Computed values

The Ga_As–Te_As center in ZB GaAs (charge 0, spin 1/2, about Cs symmetry, nucleus: As with 4 Ga at 2.45 to 2.46 Å, 4.1 Å from the atom with the most spin, mean of 2 alike) was studied in HSE06 (remark: the isotropic part lacks core polarization; in a test radical the isotropic part was over 25% off the all-electron value), where its smallest-magnitude principal value of the ⁷⁵As hyperfine tensor equals 9.01 MHz, its principal HFCC A(⁷⁵As), intermediate in magnitude equals 11.9 MHz and its largest-magnitude principal value of the ⁷⁵As hyperfine tensor equals 52.8 MHz.